First-principles data

With LAK on r2SCAN geometries, we obtain for a Zn atom (bonded to 5 O; 3.90 Å from the defect) at interstitial H (charge -1; as H on metal; nearest metals Zn at 1.7 Å, Zn at 1.8 Å, Ga at 3.0 Å, Ga at 3.1 Å and Ga at 3.1 Å) in Ga-Zn-O in the amorphous phase (Ga:Zn at. ratio 1:1) (remark: such values missed their lab check; a learned potential made the glass; usually not the lowest form at this charge; the sign means little, as η is near 1) a quadrupole coupling C_Q of ⁶⁷Zn of 19.9 MHz.

With LAK on r2SCAN geometries, we obtain for a Zn atom (bonded to 4 O at 1.92 to 2.02 Å) (the higher in coupling of 2 such) in In-Zn-O in the amorphous phase (In:Zn at. ratio 1:5) (sample 5, generated by quenching, no defect introduced) (remark: such values missed their lab check; a learned potential made the glass) a quadrupole coupling C_Q of ⁶⁷Zn of -14.9 MHz.

Calculations on a Zn atom (bonded to 3 O; 3.98 Å from the defect) at an O vacancy holding two H (charge 0; as two H on metals; the missing O was bonded to 1 Ga and 3 Zn; nearest metals Ga at 1.6 Å, Zn at 2.1 Å, Zn at 2.2 Å, Zn at 2.7 Å and Zn at 3.4 Å) in amorphous In-Ga-Zn oxide (In:Ga:Zn = 1:3:6) with HSE06 on r2SCAN geometries (remark: such values missed their lab check; a learned potential made the glass) yield a quadrupole coupling C_Q of ⁶⁷Zn of 60.5 MHz.

Calculations on a Zn atom (bonded to 4 O; 3.20 Å from the defect) at an O vacancy holding one H (charge -1; as H on metal; the missing O was bonded to 5 Zn; nearest metals Zn at 2.0 Å, Zn at 2.0 Å, Zn at 2.2 Å, Zn at 2.4 Å and Zn at 2.5 Å) in Ga-Zn-O in the amorphous phase (Ga:Zn at. ratio 1:5) with HSE06 on r2SCAN geometries (remark: such values missed their lab check; a learned potential made the glass; it may ionize in a larger cell; metals trap two of the electrons, and in HSE06 such forms are almost never as stable as charge +1) yield a quadrupole coupling C_Q of ⁶⁷Zn of -17.5 MHz.

Calculations on a Zn atom (bonded to 4 O; 3.60 Å from the defect) at an O vacancy (charge +2; the missing O was bonded to 2 In and 2 Zn; nearest metals Zn at 2.2 Å, In at 2.5 Å, Zn at 2.6 Å, In at 2.6 Å and Zn at 3.3 Å) in amorphous In-Zn oxide (In:Zn = 1:2) with LAK on r2SCAN geometries (remark: such values missed their lab check; a learned potential made the glass) yield a quadrupole coupling C_Q of ⁶⁷Zn of 26.2 MHz.

With LAK on r2SCAN geometries, we obtain for a Zn atom (bonded to 4 O; 2.72 Å from the defect) at an O vacancy (charge +2; the missing O was bonded to 2 Ga and 2 Zn; nearest metals Zn at 2.1 Å, Ga at 2.5 Å, Ga at 2.6 Å, Ga at 2.6 Å and Zn at 2.7 Å) in Ga-Zn-O in the amorphous phase (Ga:Zn at. ratio 1:2) (remark: such values missed their lab check; a learned potential made the glass) a quadrupole coupling C_Q of ⁶⁷Zn of 41.0 MHz.

With LAK on r2SCAN geometries, we obtain for a Zn atom (bonded to 5 O; to 4 O without the defect; 3.56 Å from the defect) at an O vacancy holding one H (charge +1; as H on metal; the missing O was bonded to 3 Ga; nearest metals Ga at 1.6 Å, Ga at 1.9 Å, Ga at 2.3 Å, Ga at 3.2 Å and Ga at 3.6 Å) in Ga-Zn-O in the amorphous phase (Ga:Zn at. ratio 5:1) (remark: such values missed their lab check; a learned potential made the glass; includes a lasting rearrangement of the glass) a quadrupole coupling C_Q of ⁶⁷Zn of 10.5 MHz.

With HSE06 on r2SCAN geometries, we obtain for a Zn atom (bonded to 4 O; 3.46 Å from the defect) at an O vacancy holding one H (charge -1; as H on metal; the missing O was bonded to 3 In and 1 Zn; nearest metals In at 1.6 Å, In at 2.0 Å, Zn at 2.3 Å, In at 2.7 Å and In at 3.6 Å) in amorphous In-Zn oxide (In:Zn = 1:3) (remark: such values missed their lab check; a learned potential made the glass; it may ionize in a larger cell; metals trap two of the electrons, and in HSE06 such forms are almost never as stable as charge +1) a quadrupole coupling C_Q of ⁶⁷Zn of 25.8 MHz.

With LAK on r2SCAN geometries, we obtain for a Zn atom (bonded to 5 O; 3.00 Å from the defect) at an O vacancy with one H 2.7 Å away (charge -1; as H on metal; the missing O was bonded to 1 In and 3 Zn; the metals nearest to the vacant site are In at 1.4 Å, Zn at 2.2 Å, Zn at 2.4 Å, Zn at 3.0 Å and In at 3.2 Å) in non-crystalline InGaZnO4 (remark: such values missed their lab check; a learned potential made the glass; metals trap two of the electrons, and in HSE06 such forms are almost never as stable as charge +1; includes a lasting rearrangement of the glass) a quadrupole coupling C_Q of ⁶⁷Zn of 36.5 MHz.

Calculations on a Zn atom (bonded to 4 O at 1.91 to 2.01 Å) (the lower in coupling of 2 such) in amorphous indium gallium zinc oxide with an atomic ratio of In:Ga:Zn = 5:1:6 (sample 7, generated by quenching, no defect introduced) with r2SCAN with semicore states (remark: such values missed their lab check; a learned potential made the glass) yield a quadrupole coupling C_Q of ⁶⁷Zn of 19.4 MHz.

With LAK on r2SCAN geometries, we obtain for a Zn atom (bonded to 4 O; 3.17 Å from the defect) at an O vacancy with two H 3.4 and 5.8 Å away (charge +2; as one H on metal and a hydroxyl; the missing O was bonded to 2 Ga and 1 Zn; the metals nearest to the vacant site are Ga at 1.7 Å, Ga at 2.0 Å, Zn at 2.2 Å, Ga at 3.3 Å and Zn at 3.4 Å) in Ga-Zn-O in the amorphous phase (Ga:Zn at. ratio 2:1) (remark: such values missed their lab check; a learned potential made the glass; includes a lasting rearrangement of the glass; the sign means little, as η is near 1) a quadrupole coupling C_Q of ⁶⁷Zn of -29.6 MHz.

Calculations on a Zn atom (bonded to 4 O; to 5 O without the defect; 2.79 Å from the defect) at an O vacancy (charge 0; the missing O was bonded to 2 Ga and 2 Zn; nearest metals Ga at 1.5 Å, Ga at 1.6 Å, Zn at 2.5 Å, Zn at 2.8 Å and Zn at 3.3 Å) in amorphous indium gallium zinc oxide with an atomic ratio of In:Ga:Zn = 1:1:4 with r²SCAN (remark: such values missed their lab check; a learned potential made the glass; includes a lasting rearrangement of the glass) yield a quadrupole coupling C_Q of ⁶⁷Zn of 22.1 MHz and a field-gradient asymmetry η of 0.67.

Calculations on a Zn atom (bonded to 4 O; 3.38 Å from the defect) at an O vacancy holding two H (charge 0; as two H on metals; the missing O was bonded to 1 In and 2 Zn; nearest metals Zn at 2.0 Å, In at 2.0 Å, Zn at 2.3 Å, In at 3.2 Å and Ga at 3.5 Å) in amorphous indium gallium zinc oxide with an atomic ratio of In:Ga:Zn = 3:1:2 with LAK on r2SCAN geometries (remark: such values missed their lab check; a learned potential made the glass) yield a quadrupole coupling C_Q of ⁶⁷Zn of -30.6 MHz.

Calculations on a Zn atom (bonded to 4 O; 3.31 Å from the defect) at interstitial H (charge +1; as a hydroxyl; nearest metals Ga at 2.5 Å, Zn at 2.6 Å, Ga at 2.7 Å, In at 2.7 Å and In at 2.8 Å) in amorphous indium gallium zinc oxide with an atomic ratio of In:Ga:Zn = 1:1:2 with LAK on r2SCAN geometries (remark: such values missed their lab check; a learned potential made the glass; includes a lasting rearrangement of the glass; the sign means little, as η is near 1) yield a quadrupole coupling C_Q of ⁶⁷Zn of 21.4 MHz.

With LAK on r2SCAN geometries, we obtain for a Zn atom (bonded to 4 O; to 5 O without the defect; 3.23 Å from the defect) at interstitial H (charge -1; as a hydroxyl; nearest metals Zn at 2.4 Å, Zn at 2.7 Å, Zn at 2.7 Å, In at 2.8 Å and In at 2.9 Å) in In-Zn-O in the amorphous phase (In:Zn at. ratio 2:1) (remark: such values missed their lab check; a learned potential made the glass; it may ionize in a larger cell; metals trap two of the electrons, and in HSE06 such forms are almost never as stable as charge +1; includes a lasting rearrangement of the glass) a quadrupole coupling C_Q of ⁶⁷Zn of -16.7 MHz.

Calculations on a Zn atom (bonded to 4 O; 3.99 Å from the defect) at interstitial H (charge -1; as H on metal; nearest metals Zn at 1.6 Å, Ga at 1.8 Å, In at 3.1 Å, In at 3.3 Å and In at 3.3 Å) in amorphous indium gallium zinc oxide with an atomic ratio of In:Ga:Zn = 3:1:1 with HSE06 on r2SCAN geometries (remark: such values missed their lab check; a learned potential made the glass; usually not the lowest form at this charge) yield a quadrupole coupling C_Q of ⁶⁷Zn of 23.2 MHz.

Calculations on a Zn atom (bonded to 5 O; 3.40 Å from the defect) at interstitial H (charge -1; as H on metal; nearest metals Ga at 1.8 Å, In at 2.1 Å, Ga at 2.5 Å, Zn at 2.6 Å and Ga at 2.6 Å) in amorphous In-Ga-Zn oxide (In:Ga:Zn = 1:3:2) with LAK on r2SCAN geometries (remark: such values missed their lab check; a learned potential made the glass; usually not the lowest form at this charge) yield a quadrupole coupling C_Q of ⁶⁷Zn of 24.6 MHz.

Calculations on a Zn atom (bonded to 5 O; 3.40 Å from the defect) at an O vacancy (charge 0; the missing O was bonded to 1 In and 2 Zn; nearest metals Zn at 1.2 Å, In at 1.8 Å, Zn at 2.5 Å, Zn at 3.3 Å and Zn at 3.3 Å) in amorphous In-Ga-Zn oxide (In:Ga:Zn = 2:1:3) with HSE06 on r2SCAN geometries (remark: such values missed their lab check; a learned potential made the glass) yield a quadrupole coupling C_Q of ⁶⁷Zn of -6.4 MHz.

Calculations on a Zn atom (bonded to 5 O; 2.83 Å from the defect) at interstitial H (charge -1; as a hydroxyl; nearest metals In at 2.6 Å, In at 2.6 Å, Zn at 2.8 Å, In at 2.9 Å and Zn at 3.1 Å) in amorphous indium gallium zinc oxide with an atomic ratio of In:Ga:Zn = 2:1:2 with r²SCAN (remark: such values missed their lab check; a learned potential made the glass; it may ionize in a larger cell; metals trap two of the electrons, and in HSE06 such forms are almost never as stable as charge +1) yield a quadrupole coupling C_Q of ⁶⁷Zn of 13.5 MHz and a field-gradient asymmetry η of 0.61.

With LAK on r2SCAN geometries, we obtain for a Zn atom (bonded to 4 O at 1.93 to 2.02 Å) in amorphous indium gallium zinc oxide with an atomic ratio of In:Ga:Zn = 5:1:3 (sample 5, generated by quenching, no defect introduced) (remark: such values missed their lab check; a learned potential made the glass; the sign means little, as η is near 1) a quadrupole coupling C_Q of ⁶⁷Zn of -22.4 MHz.